At the optB86b-vdW level, MgRb₂IBr₃ (Immm) (at 1.5 GPa) shows a calculated E_gap of 3.45 eV.
According to DFT (LDA), GeBiTe3 (R-3) has a calculated E_gap of 0.32 eV.
At the r2SCAN+rVV10 level, Ge2Sn2TeSSe2 (Cm) (at 2 GPa) shows a calculated E_gap of 0.34 eV.
At the HISS+SOC level, Ir₃PtZr₂Si₄ (P-4m2) (at the lattice parameters of Zr₂PtNi₃Si₄) shows a calculated E_gap of 0.00 eV.
At the DFT (r2SCAN) level, Sn₂Ba₄SO₇ (C2/m) shows a calculated E_gap of 2.56 eV.
At the optPBE-vdW level, Ta₅Sc (Cm) (at 1 GPa) shows a calculated E_gap of 0.00 eV.
At the hybrid DFT (HSE06) level, Li3SbO4 (I4/mmm) shows a calculated E_gap of 3.66 eV.
According to hybrid DFT (HSE06), HfPbS₃ (R3c) ((0001) plane strained biaxially by -2.4%) has a calculated E_gap of 1.70 eV.
According to hybrid DFT (HSE06), Ga₂AsBi (I-42d) (at 4.5 GPa) has a calculated E_gap of 0.39 eV.
According to hybrid DFT (HSE06), ScO2 (C2/m) (-1.2% biaxial strain in the (001) plane) has a calculated E_gap of 5.16 eV.
At the hybrid DFT (HSE06) level, VZr₃O (Cmcm) (alternating spin-up and spin-down (001) planes) shows a calculated E_gap of 0.00 eV.
At the hybrid DFT (HSE06) level, LiLa2RuO6 (P21/c) (-1.2% biaxial strain in the (001) plane) shows a calculated E_gap of 2.26 eV.
At the DFT (r2SCAN) level, AlCu₃Pt (Imm2) (strained +1.12% in shear between [001] and [100]) shows a calculated E_gap of 0.00 eV.
According to hybrid DFT (HSE06), Zn₃CoTi₄ (P4/mmm) has a calculated E_gap of 0.00 eV.
According to DFT (r2SCAN), SrTa2Nb2O11 (Cm) has a calculated E_gap of 3.77 eV.
According to DFT (r2SCAN), Cd₄BeS₅ (R3m) has a calculated E_gap of 1.76 eV.